Computed values

[r2SCAN] germanium (Ge), vacancy–F defect pair (Vac_Ge–Fᵢ), at the measured lattice, charge -3: Bader charge of Ge (mean over 3 atoms 2.3 Å from the defect's centre) = 0.15 e, Bader charge of Ge (one atom 2.4 Å from the defect's centre) = 0.51 e, Bader charge of Ge (one atom 3.6 Å from the defect's centre) = -0.02 e, Bader charge of Ge (mean over 4 atoms 3.7 Å from the defect's centre) = -0.01 e, Bader charge of Ge (one atom 3.9 Å from the defect's centre) = -0.03 e, Bader charge of Ge (mean over 3 atoms 4.0 Å from the defect's centre) = -0.02 e